First-principles data

1. SiO2 on Si(001), O atom (bonded to 2 Si at 1.63 to 1.65 Å with an angle of 135°; 3.3 Å from the defect's centre; 0.2 Å into the amorphous SiO2 from the interface) at a Si dangling bond (backed by three Si, a centre of the Pb family) (charge 0; spin moment 1 μB; 1.0 Å into the Si from the interface) in a stack: HSE06 ΔSCF (remark: atoms' shifts narrowly missed their lab check; one small model of the interface; the mean of any spin-split line) ΔBE(O 1s) vs. the interior mean of defect-free amorphous SiO₂ -1.02 eV
2. m-HfO₂, Bi-on-Hf substitution, charge 0, spin 1/2, about C1 symmetry, nucleus: Bi with 7 O at 2.12 to 2.41 Å, part of the defect and with the most spin: DD-PBE0 on HSE06 geometries (remark: this charge is never the stable one) net unpaired spin inside the atomic Voronoi polyhedron 0.236 electrons
3. Ni₂Si (Pnma), suspended (100)-oriented film, 1.23 nm in thickness,, 30 atomic layers, both faces Ni-terminated and cut 0.63 Å above the next Ni layer, 300 K, current along [001]: PBEsol on rescaled r²SCAN geometries (remark: not checked against measurements) ballistic electrical conductance per unit width with a rigid -0.2 eV shift of the Fermi level 5.81 G₀/nm, ballistic electrical conductance per unit width with a rigid -0.1 eV shift of the Fermi level 5.93 G₀/nm, ballistic electrical conductance per unit width with a rigid +0.1 eV shift of the Fermi level 4.42 G₀/nm, ballistic electrical conductance per unit width with a rigid +0.2 eV shift of the Fermi level 4.88 G₀/nm
4. amorphous In-Ga oxide (In:Ga = 1:1), O atom (bonded to 3 Ga; 2.84 Å from the defect) at an O vacancy (charge +2; the missing O was bonded to 1 In and 2 Ga; nearest metals Ga at 2.1 Å, In at 2.3 Å, Ga at 2.4 Å, Ga at 3.0 Å and In at 3.5 Å): LAK on r²SCAN geometries (remark: such values missed their lab check; a learned potential made the glass) electric quadrupole coupling constant C_Q of the O-17 nucleus 4.70 MHz
5. amorphous In-Ga-Zn-O (In:Ga:Zn = 1:4:1), Ga atom (bonded to 4 O; 3.45 Å from the defect) at an O vacancy holding one H (charge -1; as H on metal; the missing O was bonded to 3 Ga; nearest metals Ga at 1.6 Å, Ga at 1.7 Å, Ga at 2.1 Å, Ga at 3.4 Å and Ga at 3.5 Å): HSE06 on r²SCAN geometries (remark: such values missed their lab check; a learned potential made the glass; metals trap two of the electrons, and in HSE06 such forms are almost never as stable as charge +1; the sign means little, as η is near 1) NQCC C_Q for Ga-71 9.7 MHz
6. O-doped cubic BN (F-43m) with 1.56% of the N sites substituted (1.3×10²¹ cm⁻³), periodic array of neutral dopants, at the undoped r2SCAN lattice, no spin-orbit coupling: HSE06 on r²SCAN geometries (remark: not checked against measurements) doping-induced energy shift of the bottom level of the split CB edge manifold -0.494 eV, unfolded spectral weight of the lowest component of the split conduction band minimum 30 %, doping-induced energy shift of the second level from the bottom of the split CB edge manifold 0.003 eV, spectral weight of the second-lowest level of the split conduction band edge 67 %
7. gas-phase silylation reaction CuI + SiH₂Cl₂ → Cu(SiHCl₂) + HI: transition-state theory with Eckart tunneling on ωB97M-V//ωB97X-D3(BJ) (remark: not checked against measurements) log10 of the high-pressure-limit rate constant (cm³ molecule⁻¹ s⁻¹) at 100 °C -25.9, log10 of the high-pressure-limit rate constant (cm³ molecule⁻¹ s⁻¹) at 200 °C -23.1, log10 of the high-pressure-limit rate constant (cm³ molecule⁻¹ s⁻¹) at 300 °C -21.3, log10 of the high-pressure-limit rate constant (cm³ molecule⁻¹ s⁻¹) at 400 °C -20.0
8. α-In₂Se₃-type monolayer of GaInSSe₂ with Se-Ga-S-In-Se stacking from the bottom, the polar form is the one with its fourfold metal below, uniform polarization reversal at fixed lattice: LDA (remark: not checked against measurements) energy barrier to reverse the polar form 499.69 meV per 5-atom cell, reverse switching barrier (reversed → polar) 13.00 meV per 5-atom cell
9. gas-phase reaction MoH2Cp2 + Si(OCH3)(OSiH3)3 → MoH(CH3O)Cp2 + SiH(OSiH3)3, second reactant: a molecular model of a methoxy group; surface modeled: silica: ωB97X-D3(BJ) entropy of reaction at 298 K and 1 bar -20.7 J/(mol K), change in zero-point energy on reaction 1.4 kJ/mol
10. aqueous cleavage of the Si-B bond of SiH2(OH)-BH3⁻ (a cluster model of boron-doped silicon) by HF with H3O⁺, 3 further explicit waters, etchant at 1 mol/L, its parts already together, direct path with no adduct: ωB97M-V/SMD//B3LYP-D4 (remark: this method missed its lab check) largest free energy barrier at 25 °C measured from the reactants or any preceding minimum 65.2 kJ/mol, log10 of the per-bond transition state theory rate in s⁻¹ at 25 °C with 1 M preformed etchant complex 1.4
11. a shorted capacitor of wurtzite Al0.67Sc0.33N (0001) between Pt(111) electrodes, 8 cation planes thick, ordered alloy with zigzag chains of the rarer cation, fcc Pt strained to fit the film, abrupt single-domain model, polarized from bottom to top, with one added H atom in the layer of cation plane 3 from the bottom, one per 55 Å², neutral cell, planes counted from the interface that the polarization points away from: r²SCAN+rVV10 (remark: not checked against measurements) out-of-plane component of the cation–anion relative polar displacement for cation layer 1 0.38 angstrom, out-of-plane component of the cation–anion relative polar displacement for cation layer 2 0.43 angstrom, out-of-plane component of the cation–anion relative polar displacement for cation layer 3 0.52 angstrom, out-of-plane component of the cation–anion relative polar displacement for cation layer 4 0.54 angstrom, out-of-plane component of the cation–anion relative polar displacement for cation layer 5 0.54 angstrom, out-of-plane component of the cation–anion relative polar displacement for cation layer 6 0.53 angstrom
12. the gas-phase protolysis Mo(CH2CHCH2)4 + CH3OH → Mo(CH2CHCH2)3(CH3O) + CH3CHCH2: transition-state theory with Eckart tunneling on ωB97M-V//ωB97X-D3(BJ) (remark: this method missed its lab check on rates) common logarithm of the limiting high-pressure reaction probability per collision at 100 °C -14.8, common logarithm of the limiting high-pressure reaction probability per collision at 200 °C -12.8, common logarithm of the limiting high-pressure reaction probability per collision at 300 °C -11.4, common logarithm of the limiting high-pressure reaction probability per collision at 400 °C -10.4
13. Si(110) covered with hydrogen except at the reacting site, band of the Si-H stretch of SiH bonded to Ge and two Si (one mode per cell) beside the reacting site before the step AsH3(g) → AsH2* + H* (at two bonded surface atoms (bare Ge and bare Ge)), 1.3 nm² cell: rev-vdW-DF2 avg. bond length (stretching bonds) 1.511 angstrom
14. wurtzite GaN (P63mc), B on Ga's site next to a vacancy of N, net spin 1 μB at charge +2 and 0 μB at charge +1, in a metastable form at charge +1: HISS (remark: one charge is never the lowest (negative U); such barriers missed their lab check, and real ones can be far lower) activation barrier for capture of an electron at charge +2, Marcus model 0.75 eV, classical barrier for hole capture at charge state +1 (configuration-coordinate diagram) 0.00 eV, Marcus activation energy for hole capture by the defect in charge state +1 0.00 eV
15. rutile (TiO₂), Cr-on-Ti substitution, charge 0, spin 1, about C2 symmetry, nucleus: O with 2 Ti at 1.90 to 1.91 Å and 1 Cr at 2.08 Å, 2.08 Å from the atom with the most spin: HSE isotropic part of the ¹⁷O hyperfine tensor 2.00 MHz, ¹⁷O anisotropic hfi parameter (A∥ − a)/2 0.58 MHz, ¹⁷O quadrupole coupling constant -2.35 MHz, EFG asymmetry parameter η 0.43, net unpaired spin inside the atomic Voronoi polyhedron -0.006 electrons, s contribution to the site's PAW-sphere spin magnetisation -0.001 electrons
16. wurtzite AlN, Zn-Zn pair (Zn_Al–Zn_Al), charge +1, spin 3/2, about Cs symmetry, nucleus: Al with 4 N at 1.87 to 1.91 Å, 1.91 Å from the atom with the most spin, mean of 2 alike, the lower in isotropic coupling's size of 2 such: DD-PBE0 on HSE06 geometries (remark: the isotropic part lacks core polarization) isotropic ²⁷Al HFCC -7.56 MHz, ²⁷Al anisotropic hyperfine constant b (A∥ = a + 2b) 0.35 MHz
17. S vacancy near the interface of amorphous HfO₂ on single-layer WS₂, 1.5 Å into the monolayer WS2 from interface 1: r²SCAN+rVV10 (remark: one site in one model; one charge is only metastable; the same calculation in HSE06 missed its lab check) CTL (-1/-2) referenced to the VBM of single-layer WS₂ 1.92 eV
18. As_Se in free-standing monolayer 1T-SnSe₂: r²SCAN+rVV10 + spin-orbit coupling (remark: the same atoms are lower as another defect; one charge is never the lowest in HSE06 (negative U); such values missed their lab check) (+/0) thermodynamic transition level above the valence band edge 0.62 eV, (+/0) thermodynamic transition level below the conduction band edge 0.46 eV, ε(+1/0) vs. vacuum -5.68 eV
19. gaseous AsMe2(NiPr2)⁺, doublet, cation of: (diisopropylamino)dimethylarsine: ωB97X-D3(BJ) (remark: the ion is at best metastable) vibrational zero-point energy 7.412 eV
20. diamond (Fd-3m) with Si on 3.12% of the C sites (5.5×10²¹ cm⁻³), periodic array of neutral dopants, at the undoped r2SCAN lattice, site symmetry -43m: r²SCAN (remark: not checked against measurements) average first-shell distance around silicon 1.718 angstrom, magnitude of the Si off-centring from the lattice site 0.00 angstrom, mean nearest-neighbour distance at the substitution site in the pristine host 1.541 angstrom
21. Ge(111) with a monolayer of H (one on each outermost Ge atom), etch step (*Ge)GeH(OH)2 + HF(g) + H2O(g) → *GeH + GeHF(OH)2(g) + H2O(g) (HF breaking the last Ge-Ge back bond, with H2O as the proton's relay), 1.25 nm² cell: r²SCAN+rVV10 (remark: its k-points omit Γ, so the gap may be too wide) slab HOMO energy vs. vacuum before the reaction step -4.74 eV, slab conduction band minimum (CBM) including surface states, relative to vacuum, before reaction -3.25 eV, position of the slab's highest occupied electronic level after the step and loss of any gaseous product (vacuum level set to zero) -4.69 eV, E_LUMO − E_vac of the slab (after the step, any gaseous product desorbed) -3.21 eV
22. bilayer MoSSe along the AbA BcB → AbA CaC sliding path (bottom layer S-Mo-Se, top layer Se-Mo-S, read upward), at -2% biaxial strain, sites lettered from the bottom, anions in capitals: LDA (remark: not checked against measurements) 2D elastic stiffness constant C11 of the monolayer 157.3 N/m, 2D elastic stiffness constant C12 of the monolayer 32.6 N/m
23. the aqueous oxidation of the Ga-P bond of Ga(OH)2(H2O)-PH2 (a cluster model of GaP) by H2O2, 1 further explicit water, etchant at 1 mol/L, multistep oxidation: ωB97M-V/SMD//B3LYP-D4 (remark: this method missed its lab check; B3LYP-D4 and ωB97M-V disagree, so the saddle may be misplaced; probably too high, as this functional overestimates saddles with a long O-O bond; the metal has fewer neighbors than in many solids, so may react far more easily than its film; the metal may hold too few waters; ωB97M-V's barriers on metals are below measured ones) electronic part (gas phase) of the Gibbs activation barrier at 25 °C -28.8 kJ/mol, implicit solvation term in ΔG‡ (25 °C) 78.7 kJ/mol, zero-point component ΔE_ZPE of the Gibbs activation energy at 25 °C -0.6 kJ/mol, thermal enthalpy component of the free energy barrier at 25 °C -3.7 kJ/mol, entropic component of the activation free energy (−TΔS, 25 °C) 55.7 kJ/mol
24. amorphous In-Ga-Zn-O (In:Ga:Zn = 1:1:4), Zn atom (bonded to 3 O and 1 H; to 4 O without the defect; 1.74 Å from the defect) at an O vacancy holding one H (charge -1; as H on metal; the missing O was bonded to 1 In and 3 Zn; nearest metals Zn at 1.7 Å, Zn at 1.9 Å, Zn at 2.0 Å, In at 2.4 Å and Zn at 3.6 Å): r²SCAN (remark: not checked against measurements; a learned potential made the glass; it may ionize in a larger cell; metals trap two of the electrons, and in HSE06 such forms are almost never as stable as charge +1; includes a lasting rearrangement of the glass; without the cell's charged background, about 0.2 eV higher per unit of positive charge; with the core hole its sign may differ) initial-state Zn 1s core-level binding energy shift relative to the Zn average in the defect-free film 0.90 eV, initial-state contribution to the Zn 1s binding energy shift, referenced to the same atom with no defect present 0.71 eV